Task: estimate the dielectric-dependent r2SCAN hybrid on r2SCAN geometries result for the Frank partial of vacancy type in boron arsenide (BAs) (F-43m) (Burgers vector 1/3⟨111⟩, line along ⟨110⟩, fault plane (111), core structure: 5/7 ring, with every atom fourfold, dipole array with cores 14 Å apart) (remark: not checked against measurements; the cell has little or no gap, so it may not be converged; an electronic state is unsure).
Answer: total energy per unit length of dislocation line, E_core + Eel + ESF, As/B core average 2.062 eV/Å

Task: estimate the HISS result for substitutional N on the O site in amorphous In-Ga-O (In:Ga = 1:5) (at an O site originally bonded to Ga at 1.83 Å, Ga at 1.95 Å, Ga at 1.95 Å, Fermi level at the conduction band minimum, against ½N2 and ½O2) (remark: a learned potential made the glass; not checked against measurements, and a related check on crystals missed; one site in one model).
Answer: defect formation energy E^f[X^q] for q = +1 6.33 eV and defect formation energy E^f[X^q] for q = -1 3.84 eV

Q: What does r2SCAN+rVV10 give for wurtzite AlN with Sc on 25% of the cation sites ((0001) film at -3% biaxial strain, one quasi-random Al36Sc12N48 cell) (remark: not checked against measurements)?
A: The lattice constant a is 3.124 Å and the lattice parameter c is 5.141 Å.

Q: What does r2SCAN-D4//ωB97X-D3(BJ) give for the gas-phase dissociative electron attachment e⁻ + Ti(SiMe3)Cl3 → Ti(SiMe3)Cl2⁻ + Cl (remark: not checked against measurements)?
A: The Eth (thermochemical, 0 K) is 2.88 eV.

Q: What does r2SCAN+rVV10 give for single Cs atom on freestanding pristine monolayer 1H-MoTe2 (remark: not checked against measurements)?
A: The ΔE‡ for passage through the sheet, relative to the landing site is 7.36 eV and the ΔE‡ for passage through the sheet from the most stable site is 7.40 eV.

Q: What does r²SCAN give for molybdenum replacing scandium in cubic scandium oxide (on the 8a site with 6 O neighbours at a mean 2.12 Å)?
A: The Mo–O nearest-neighbour bond length for charge -1 is 2.15 Å and the displacement of Mo from the lattice site in charge state -1 is 0.18 Å.

Q: What does a collision-limit estimate on ωB97M-V//PBE0-D3(BJ) give for the gas-phase reaction Cu(acac)2 → Cu(acac) + acac (acac: acetylacetonato) (remark: not checked against measurements)?
A: The log10 of the upper limit to the high-pressure-limit rate constant (s⁻¹) at 200 °C is -11.7, the log10 of the upper limit to the high-pressure-limit rate constant (s⁻¹) at 300 °C is -6.1 and the log10 of the upper limit to the high-pressure-limit rate constant (s⁻¹) at 400 °C is -2.1.

Task: estimate the PBEsol ΔSCF on r2SCAN+rVV10 geometries result for a surface Ni atom (bonded to 4 Si, and to C and Ni of the adsorbate; 0.3 Å above the adsorbate-free surface's top heavy atom) beside reacted Ni(CO)4 (split into C3NiO3 (on Ni and Si) and CO (on Ni)) on bare NiSi(010), in the setting Pnma, whose b is the shortest axis (coverage 0.89 per nm²) (remark: its lab check passed, but had no case like this; the thin slab distorts; the surface is metastable, as it has a lower form; other products may be lower).
Answer: Ni 2p3/2 binding energy shift relative to the substrate peak -0.18 eV

Q: What does r2SCAN+rVV10//rev-vdW-DF2 give for the reaction SiCl2I2(a) → SiClI2(a) + Cl(a) on δ-Ni2Si(100), Ni termination, b < a < c axis convention (remark: not checked against measurements; a bond is so stretched that an adsorbate may be little more than its pieces)?
A: The reaction energy E_rxn, non-interacting separate adsorbates is -1.64 eV.

Task: estimate the ωB97M-V//ωB97X-D3(BJ) result for gaseous NbF4(NCO) (name: tetrafluoro(isocyanato)niobium).
Answer: E(cation//cation) − E(cation//neutral) -1.49 eV and ΔE_relax (anion, neutral geometry → anion geometry) -0.72 eV

Q: What does r²SCAN give for Cu3SbS4 (Pmn21) (axes c < b < a)?
A: The a is 7.551 Å, the b-axis length is 6.542 Å and the c is 6.265 Å.

Task: estimate the r2SCAN ΔSCF on r2SCAN+rVV10 geometries result for a surface W atom (bonded to H and 10 W; level with the adsorbate-free surface's top heavy atom) beside intact adsorbed acetone on bare W(110) (coverage 0.88 per nm²) (remark: its lab check passed, but had no case like this).
Answer: EB(W 4f7/2) (EF = 0, calibrated to one experimental line) 31.15 eV, W 4f7/2 binding energy shift relative to the substrate peak -0.24 eV, W 4f7/2 CLS in the initial-state approximation, relative to the substrate peak -0.06 eV and relaxation contribution to the W 4f7/2 chemical shift with respect to the substrate peak -0.18 eV

Q: What does r2SCAN-D4//PBE0-D3(BJ) give for the gas-phase reaction BCl3(py) → BCl3 + pyridine (py: pyridine) (remark: this method missed its lab check)?
A: The bond dissociation enthalpy at 298 K is 108.7 kJ mol⁻¹.

Task: estimate the r2SCAN+rVV10 result for SiCl4 on an otherwise clean Pd(111) surface (coverage 0.95 per nm², reacted: split into SiCl3 (on Pd) and Cl (on Pd), 1 Si-Cl bond opened) (remark: this method missed its lab check; other products may be lower).
Answer: adsorption energy with surface reaction, referenced to the gas-phase molecule (exothermic negative) -2.38 eV

Task: estimate the rev-vdW-DF2//r2SCAN+rVV10 result for initially bare CoSi2(111), ending in a Si-Co-Si trilayer, after adsorbing 24.6 H per nm² (1.10 nm² cell) (remark: a rebuilt layer, which a real surface needn't reach).
Answer: φ 4.73 eV and ΔΦ relative to the unmodified surface -0.57 eV

Q: What does HSE06 on r2SCAN+rVV10 geometries give for 2H-WS2 (P63/mmc) with P on 6.25% of the S sites (2.3×10²¹ cm⁻³) (bulk layered crystal, periodic array of neutral dopants, at the undoped r2SCAN+rVV10 lattice, no spin-orbit coupling) (remark: not checked against measurements)?
A: The ΔEV on doping (host-core aligned) is 0.379 eV, the spectral weight retained by the valence band edge is 87 %, the phosphorus character of the valence band edge is 11 %, the CBM energy of the doped crystal relative to the pristine CBM, after alignment at the host cores is 0.075 eV, the spectral weight retained by the conduction band edge is 96 % and the P character of the CBM is 0.8 %.